First-principles data

- the gas-phase reaction MoOF4 + Si(OH)(NH2)3 → MoO(OSi(NH2)3)F3 + HF, second reactant: a molecular model of a silanol on nitride; surface modeled: silicon nitride: transition-state theory with Eckart tunneling on ωB97M-V//ωB97X-D3(BJ) (remark: not checked against measurements) log10(k_∞/cm³ molecule⁻¹ s⁻¹) at 100 °C -15.4, log10(k_∞/cm³ molecule⁻¹ s⁻¹) at 200 °C -15.4, log10(k_∞/cm³ molecule⁻¹ s⁻¹) at 300 °C -15.4, log10(k_∞/cm³ molecule⁻¹ s⁻¹) at 400 °C -15.4
- TS2 structure on the Sc–N cleavage pathway of Sc(OH)2(H2O)-NHSc(OH)2(H2O) (a molecular model of ScN) reacting with HF in water, 3 further explicit waters, etchant at 1 mol/L, a path on which the metal first binds the new group; at this point: Sc-N breaks and H transfer: ωB97M-V/SMD//B3LYP-D4 Wiberg bond index of the Sc–N bond to the leaving group 0.12, IAO atomic charge at the Sc centre 1.42 e, q_IAO(leaving N) -1.03 e